DFT results

At the GAM level, a vanadium-for-Cd substitution (next to 4 Te) in Mg2Cd2SeTe3 (space group #160) (1 in every 8 substituted) shows a total magnetization of the cell of 2.928 Bohr magnetons and a largest single-site spin moment (m_max) of 2.680 Bohr magnetons.
At the HISS level, Ca2La2Ag8Si7Ge (space group #8) (pair in the middle configuration) (remark: doubtful: it includes the strain energy of another functional's geometry) shows an E(pair) − E(isolated defects) of -0.005 eV.
According to r2SCAN+SOC, a neutral H interstitial defect in IrAl5 (space group #140) (24-atom supercell, Ir-rich conditions) has a formation energy E_f of 0.12 eV.
At the r2SCAN+D4 level, a free-standing 2D crystal of AsO2 (arsenic dioxide) (space group #62) (2-layer) shows an electron affinity (EA) of 4.88 eV.
At the TM level, MoOBrCl3 (space group #1) (remark: doubtful: it includes the strain energy of another functional's geometry) shows a formation energy per atom of -1.13 eV atom⁻¹.
At the r2SCAN+D3(BJ) level, a neutral H interstitial defect in ordered PtS0.5Se1.5 (space group #156) (simulation box of 24 atoms) shows an electronic DOS in a window of about ±0.4 eV centered on the Fermi energy of 0.180 states/eV per atom.
At the LDA level, a neutral Se-on-Hg antisite (next to 4 Te) in Hg2ZnSeTe2 (space group #156) (24-atom supercell, referenced to the pure elements) shows a formation energy E_f of 1.88 eV.
According to r²SCAN, the (100) surface plane of FeIr2 (space group #12) (4.7 Å thick film) (remark: not the ground state; doubtful) has a work function of 5.09 eV.